Simulation summary

Compound, Space group, Functional, Calculated minimum direct band gap [eV]
Lu₂TaNbO₈, No. 5, B3LYP, 5.672
ordered ZnS₀.₆₂₅Se₀.₃₇₅, No. 156, WC, 1.563